DFT (PBE) gives Fe2MnAlO6 (P4/mmm, #123) (pressure: 8 GPa) a net magnetization of 1.16 μ_B/atom.
HSEsol predicts that grattarolaite (Fe3PO7) (R3m) (-0.75% biaxial strain in the (0001) plane) (remark: not the ground state) has a net magnetization of 1.36 μ_B/atom.
DFT-LDA gives Fe2CO (R-3m, #166) (in the ferromagnetic phase) a net magnetization of 0.91 μ_B/atom.
DFT (PBE) predicts that Cu2CoMnO4 (I-4m2) (+1% biaxial strain in the (001) plane) has a net magnetization of 0.57 μ_B/atom.
DFT (PBE) gives TiVO4 (I-4m2, #119) (under biaxial strain of -2% in the (110) plane) a net magnetization of 0.16 μ_B/atom.
PBE+U predicts that Cs2In2Mn2O7 (P-31m, #162) has a net magnetization of 0.61 μ_B/atom.
HSE03 gives cubic VO a net magnetization of 0.00 μ_B/atom.
DFT-LDA gives RhCo (Fd-3m, #227) a net magnetization of 0.94 μ_B/atom.